Simulation summary

According to r2SCAN-D4/SMD//B3LYP-D4, silicon–carbon bond cleavage by the F⁻ ion in water for SiC or SiCO modeled as the cluster Si(OH)2F-CH2SiH3 (associative pathway, 3 additional explicit waters, etchant concentration 1 mol/L) (remark: this method missed its lab check; the change with temperature is unreliable) has a base-10 logarithm of the per-bond Eyring rate in s⁻¹ at 80 °C and an etchant concentration of 1 mol L⁻¹ of -8.2.

According to PBE0-D3(BJ)/SMD//B3LYP-D4, Si–O bond cleavage in Si(OH)3-OSiH3 (a cluster model of SiO2) by F⁻ in aqueous solution (no further explicit waters, etchant at 1 mol/L, associative path) (remark: this method missed its lab check; the change with temperature is unreliable; with so few waters the separated reactants lie too high, so the etchant seems too reactive) has a base-10 logarithm of the per-bond Eyring rate in s⁻¹ at 80 °C and an etchant concentration of 1 mol L⁻¹ of 7.3.

According to r2SCAN-D4/SMD//B3LYP-D4, the aqueous cleavage of the Si-Si bond of Si(SiH3)(SnH3)(OH)-SiH3 (a cluster model of SiGeSn) by water (3 further explicit waters, in pure water, direct path with no adduct) (remark: this method missed its lab check; the change with temperature is unreliable) has a per-bond log10 TST rate (rate in s⁻¹) in water alone at T = 80 °C of -5.3 and a per-bond log10 TST rate (rate in s⁻¹) in water alone at T = 160 °C of -3.6.

At the LC-ωPBE-D3(BJ)/SMD//B3LYP-D4 level, the aqueous cleavage of the Hf-O bond of Hf(OH)3-OZr(OH)3 (a cluster model of doped or mixed HfO2) by H2O2 (keeping its O-O bond) (pathway with the entering group first bound to the metal, at 1 M etchant with 3 more explicit waters) (remark: this method missed its lab check; the change with temperature is unreliable; the metal has fewer neighbors than in many solids, so may react far more easily than its film; the metal may hold too few waters; ωB97M-V's barriers on metals are below measured ones; forms with a further bridge, which can be much lower, were left out) shows a base-10 logarithm of the per-bond Eyring rate in s⁻¹ at 80 °C and an etchant concentration of 1 mol L⁻¹ of 4.5.

At the DLPNO-CCSD(T)/CBS//B3LYP-D4 plus ωB97M-V/SMD solvation level, HCl-mediated Si–O bond scission in the SiO2 model cluster Si(OH)F2-OSiH3 in water (associative mechanism, 3 additional explicit waters, preformed etchant complex at 1 mol/L) (remark: this method missed its lab check; the change with temperature is unreliable) shows a log10 k (Eyring, per bond, k in s⁻¹, 80 °C, 1 M preassociated etchant) of -0.9.

According to r2SCAN-D4/SMD//B3LYP-D4, the aqueous cleavage of the Hf-O bond of Hf(OH)3-OTi(OH)3 (a cluster model of doped or mixed HfO2) by HF (pathway with the entering group first bound to the metal, at 1 M etchant with 3 more explicit waters) (remark: this method missed its lab check; the change with temperature is unreliable; the metal has fewer neighbors than in many solids, so may react far more easily than its film; the metal may hold too few waters; ωB97M-V's barriers on metals are below measured ones; forms with a further bridge, which can be much lower, were left out) has a base-10 logarithm of the per-bond Eyring rate in s⁻¹ at 80 °C and an etchant concentration of 1 mol L⁻¹ of 3.3.

At the LC-ωPBE-D3(BJ)/SMD//B3LYP-D4 level, the aqueous cleavage of the Si-Si bond of SiH2(OH)-SiH2OH (a cluster model of silicon) by HF2⁻ (3 further explicit waters, etchant at 1 mol/L, associative path) (remark: this method missed its lab check; the change with temperature is unreliable) shows a base-10 logarithm of the per-bond Eyring rate in s⁻¹ at 80 °C and an etchant concentration of 1 mol L⁻¹ of -1.8.

At the LC-ωPBE-D3(BJ)/SMD//B3LYP-D4 level, the aqueous cleavage of the Si-O bond of Si(OH)2(O⁻)-OSiH3 (a cluster model of SiO2 in an alkali) by HF with H3O⁺ (associative mechanism, 3 additional explicit waters, preformed etchant complex at 1 mol/L) (remark: this method missed its lab check; the change with temperature is unreliable) shows a log10 k (Eyring, per bond, k in s⁻¹, 80 °C, 1 M preassociated etchant) of 7.5.